DFT results

Q: What does LDA give for potassium bismuth zirconium oxide (KBiZr2O6) [C2/m] (+1.5% biaxial strain parallel to (010), zero out-of-plane strain)?
A: The calculated min. direct gap is 2.943 eV.